Compound; Space group; System; Method; Remark; Result
HBr on the bare (11-20) face of 4H-SiC; -; intact molecule, surface coverage 0.93 nm^-2; HSE06-D3//r²SCAN+rVV10; "the same calculation in r2SCAN+rVV10 missed its lab check; at best metastable, as a reacted form is lower in r2SCAN+rVV10"; adsorption energy, defined as E(adsorbate/surface) − E(surface) − E(free adsorbate) -0.72 eV
cubic diamond (C); -; Pd on a lattice site, charge-state-specific ground-state geometry; hybrid DFT (HSE06); -; "ΔE^f (q = +1, EF = Ev, hydrostatic, ΔV/V0 = -1.5%) 534 meV; ΔE^f (q = +1, EF = Ev, hydrostatic, ΔV/V0 = +1.5%) -520 meV; change in defect formation energy at -2% biaxial strain in the (001) plane, most favorable orientation, charge state +1, Fermi level at the VBM 1324 meV; change in defect formation energy at +2% biaxial strain in the (001) plane, most favorable orientation, charge state +1, Fermi level at the VBM -1065 meV; change in defect formation energy at -1% strain under uniaxial stress along [110] for charge state +1, most favorable orientation, Fermi level at the VBM 308 meV; change in defect formation energy at +1% strain under uniaxial stress along [110] for charge state +1, most favorable orientation, Fermi level at the VBM -339 meV"
non-crystalline In-Ga oxide of metal composition In:Ga = 1:5; -; "Ga atom (bonded to 4 O; 2.62 Å from the defect) at interstitial H (charge +1; as a hydroxyl; nearest metals Ga at 2.4 Å, Ga at 2.5 Å, Ga at 2.6 Å, Ga at 2.8 Å and Ga at 3.1 Å)"; LAK on r²SCAN geometries; "such values missed their lab check; a learned potential made the glass; includes a lasting rearrangement of the glass"; ⁷¹Ga quadrupolar coupling constant C_Q -8.8 MHz
H diffusion into the Mo(100) surface; -; hydrogen coverage 1.3 nm⁻², from the most favorable site on the surface to the most favorable one at most 2.15 Å beneath it; RPBE on rescaled rev-vdW-DF2 geometries; the same calculation in rev-vdW-DF2 missed its lab check; ZPE-uncorrected overall barrier 1.36 eV
tetragonal O3PbTi; -; Cd dopant on a Ti site; hybrid DFT (HSE06); a further charge may be stable; "maximum stable charge state, q_max 0.00 e; lowest value of q among the stable charge states -2 e"
bimolecular gas-phase exchange ZrH3F + SiH4 → ZrH4 + SiH3F; -; -; ωB97M-V//ωB97X-D3(BJ); not checked against measurements; "ΔH of reaction at 298 K 125.9 kJ mol⁻¹; reaction free energy ΔG at 100 °C and 1 bar 126.0 kJ mol⁻¹; reaction free energy ΔG at 200 °C and 1 bar 126.0 kJ mol⁻¹; reaction free energy ΔG at 300 °C and 1 bar 126.1 kJ mol⁻¹; reaction free energy ΔG at 400 °C and 1 bar 126.1 kJ mol⁻¹"
Co(CH2CHCH2)(CO)3* dissociation into Co(CO)3* and CH2CHCH2* on the Co/Si-terminated CoSi2(110) surface; -; -; r²SCAN+rVV10//rev-vdW-DF2; "the same calculation in rev-vdW-DF2 missed its lab check; an adsorbed state has a lower form, perhaps behind a barrier; the path may rise further; only an estimate, as no saddle converged; further bonds break past the saddle"; ETS − EIS, with the adsorbed reactant as initial state 0.14 eV
gas-phase abstraction Rh(MeCp)(chd) + Cl → Rh(cyclo[C(CH2)CHCHCHCH])(chd) + HCl; -; chd: 1,3-cyclohexadiene; r²SCAN-D4//ωB97X-D3(BJ); the same calculation in ωB97M-V missed its lab check on transition metals' reaction enthalpies; ΔH of reaction at 298 K -68.2 kJ mol⁻¹
Sr-site-substituted SrTiO3 in the perovskite structure (4 Ba per 8 f.u.); -; one quasi-random cell, (110) film clamped to the lattice of SrRuO3, space group Ama2, pseudocubic axes a ≤ b, single domain at 0 K and fixed strain; DFT (LDA); "the same calculation in r2SCAN+rVV10 missed its lab check; functionals disagree over twofold along one direction; functionals give different space groups; for one orientation of the dopants; the cell is polar, so this may be a frozen ferroelectric's response; omits the quantum motion that keeps real SrTiO3 non-polar"; "average static dielectric constant 207; static out-of-plane permittivity 149; static dielectric constant along a 166; b-axis static k value 166; static relative permittivity along the c axis 288"
monoclinic HfO2; -; defect pair of a Cu interstitial and a Mg dopant on a Hf site, charge +2, spin 1/2, about C1 symmetry, nucleus: O with 1 Cu at 1.81 Å, 2 Hf at 2.17 to 2.27 Å and 1 Mg at 2.23 Å, 2.71 Å from the atom with the most spin; r²SCAN on HSE06 geometries; in a test radical the isotropic part was over 25% off the all-electron value; "¹⁷O isotropic hyperfine coupling constant -18.5 MHz; anisotropic part b of the ¹⁷O hyperfine interaction (A∥ = a_iso + 2b) -10.9 MHz"
amorphous In-Ga oxide (In:Ga = 1:1); -; O atom (bonded to 2 In and 2 Ga at 1.82 to 2.20 Å), defect-free, quenched sample 8; LAK on r²SCAN geometries; "such values missed their lab check; a learned potential made the glass"; ¹⁷O quadrupole coupling C_Q (eQV_zz/h) -2.01 MHz
GaSb; -; defect pair of a H interstitial and a Ga-on-Sb antisite defect, charge -1, atom: Ga with 1 H at 1.71 Å and 3 Ga at 2.42 Å, part of the defect; HSE06 ΔSCF on r²SCAN geometries; "such values missed their lab check, which had only other elements; one k-point can split like atoms by about 0.3 eV"; binding-energy shift of the Ga 2p photoemission peak from its position in the defect-free material -1.06 eV
thermal ALD of NiSi on Ni/Si-terminated NiSi(111) from Ni(EtCp)2, then SiH2I2; -; doses: 10 Pa for 2 s then 100 Pa for 10 s, with 5 s purges; a mean-field microkinetic model on RPBE//rev-vdW-DF2 (worse than guessing on published processes); "this model missed its lab check; growth from the precursor alone may be false; the model has no sink for the precursor's carbon, so any that stays limits growth; some by-products' volatility is assumed; no growth of NiSi; that may be false, as this functional puts deposition too far uphill; not yet steady"; "net growth per cycle of nickel at a deposition temperature of 100 °C 0.00 atoms/nm²; net growth per cycle of silicon at a deposition temperature of 100 °C 0.00 atoms/nm²"
non-crystalline In-Ga oxide of metal composition In:Ga = 1:2; -; "O atom (bonded to 3 Ga; 3.74 Å from the defect) at interstitial H (charge +1; as a hydroxyl; nearest metals Ga at 2.4 Å, In at 2.8 Å, Ga at 2.8 Å, In at 3.0 Å and Ga at 3.1 Å)"; DFT (r2SCAN); "not checked against measurements; a learned potential made the glass; without the cell's charged background, about 0.2 eV higher per unit of positive charge; with the core hole its sign may differ"; "initial-state O 1s binding energy relative to the average for oxygen in the defect-free film -0.15 eV; initial-state O 1s core-level binding energy shift relative to the same atom in the defect-free structure 0.02 eV"
wurtzite Al0.86B0.14N(0001) thin film sandwiched between WSi2(110) electrodes under short-circuit conditions; -; 8 cation planes thick, ordered alloy with zigzag chains of the rarer cation, tetragonal WSi2 strained to fit the film, single domain, planes counted from the interface that the polarization points away from; r²SCAN+rVV10; "not checked against measurements; an interface reacted"; "average cation Bader charge in cation layer 1 2.37 e; average cation Bader charge in cation layer 2 2.37 e; average cation Bader charge in cation layer 3 2.36 e; average cation Bader charge in cation layer 4 2.36 e; average cation Bader charge in cation layer 5 2.36 e; average cation Bader charge in cation layer 6 2.36 e"
reaction [Ir(H2O)6]³⁺ + C2H3O2⁻ ⇌ [Ir(C2H3O2)(H2O)5]²⁺ + H2O in aqueous solution; -; ligand, in any protonation state: acetate; ωB97M-V/C-PCM//B3LYP-D4 with no outer waters; the same calculation in ωB97M-V/SMD missed its lab check; log stability constant (log₁₀ K) at 25 °C 26.7
diamond cubic Si; Fd-3m; S on Si's site next to interstitial O, in its lowest form at each charge; hybrid DFT (HSE06); -; "(+/0) defect level above the top of the valence band 0.79 eV; pressure coefficient of ε(+1/0) − EV -58 meV/GPa; shift per unit pressure of the (+1/0) trap depth measured from the conduction band edge, EC − ET 40 meV/GPa"
amorphous In-Ga-Zn-O (In:Ga:Zn = 1:4:1); -; "O atom (bonded to 2 In, 1 Ga and 1 Zn; 3.46 Å from the defect) at an O vacancy holding one H (charge +1; as H on metal; the missing O was bonded to 2 Ga and 1 Zn; nearest metals Ga at 1.9 Å, Ga at 1.9 Å, Zn at 2.3 Å, Zn at 3.6 Å and Zn at 3.7 Å)"; DFT (r2SCAN); "not checked against measurements; a learned potential made the glass; without the cell's charged background, about 0.2 eV higher per unit of positive charge; with the core hole its sign may differ"; "initial-state O 1s binding energy relative to the average for oxygen in the defect-free film -0.37 eV; initial-state O 1s core-level binding energy shift relative to the same atom in the defect-free structure 0.13 eV"
near-interfacial O_i defect in a SiO2/Si3N4 stack; -; depth 1.4 Å in amorphous Si3N4 measured from interface 2, 2 Si bonds in the +2 charge state, 2 Si bonds in the -2 charge state, EF at VBM(a-Si3N4), chemical potential from isolated O2; hybrid DFT (HSE06); "one site in one model; its depth differs with its charge; not checked against measurements"; "E^f (q = -1) 2.15 eV; E^f (q = -2) 2.83 eV"
aqueous Ta-O scission with Cl⁻ as the etching species (TaO(OH)2-OTaO(OH)2 cluster for Ta2O5); -; 3 additional explicit water molecules, 1 M etchant, alternative to the lowest pathway found, incoming group binds to the metal first; PBE0-D3(BJ)/SMD//B3LYP-D4; "this method missed its lab check; the metal has fewer neighbors than in many solids, so may react far more easily than its film; the metal may hold too few waters; ωB97M-V's barriers on metals are below measured ones; forms with a further bridge, which can be much lower, were left out"; largest free energy barrier at 25 °C measured from the reactants or any preceding minimum 60.7 kJ mol⁻¹
non-crystalline Ga-Zn oxide of metal composition Ga:Zn = 5:1; -; "O atom (bonded to 2 Ga and 1 Zn; 2.69 Å from the defect) at an O vacancy with one H 2.2 Å away (charge -1; as H on metal; the missing O was bonded to 2 Ga and 1 Zn; the metals nearest to the vacant site are Ga at 1.4 Å, Ga at 1.6 Å, Zn at 2.4 Å, Ga at 2.7 Å and Zn at 3.1 Å)"; LAK on r²SCAN geometries; "such values missed their lab check; a learned potential made the glass; metals trap two of the electrons"; ¹⁷O quadrupole coupling C_Q (eQV_zz/h) 5.15 MHz
Pca2₁ Hf0.5Zr0.5O2; -; (011)-oriented film at -1% epitaxial strain, biaxial, one Hf16Zr16O64 special quasirandom structure, uniform switching through the Pbcm phase, oxygen ions passing through the cation planes; DFT (LDA); "the same calculation in r2SCAN+rVV10 missed its lab check; real films switch at far lower fields"; "intrinsic coercive field from max. dE/dP along the path, forward switching 16.5 MV/cm; intrinsic coercive field for backward switching, from the steepest slope of the energy path 16.7 MV/cm"
Mo-segregated Ir(111)/wz-AlN(000-1) coincidence interface, N-terminated; -; area per solute 0.77 nm², supercell with 4:3 surface cells, rotation angle 30°, in-plane strains in AlN of 1% and 1%; RPBE; "the same calculation in r2SCAN missed its lab check; an idealized interface, with no sites tried inside the AlN; the fracture surfaces are metastable; includes a transfer of charge that parted faces wouldn't have"; ΔW_sep per solute atom (Rice-Wang), solute on the AlN fracture surface, negative for embrittlement -0.83 eV
V_O in a monoclinic-HfO2(001) stack between Ti3AlC(001) electrodes; -; monoclinic HfO2 region, 6.7 Å away from the last atomic plane of the electrode at interface 2, bonded to 4×Hf, 7.5×10¹³ cm⁻²; LAK; "one site in one model; far spins add noise; not checked against measurements"; "defect formation energy for electrons exchanged with the electrode Fermi level, with respect to O2 molecules 6.64 eV; scavenging energy for moving this site's O to an interstitial site inside the electrode (negative = favourable) 2.80 eV; scavenging energy for moving this site's O into an existing C vacancy in the electrode (negative = favourable) 1.48 eV; energy to move O from this site to the nearer interface (negative if favorable) 1.41 eV"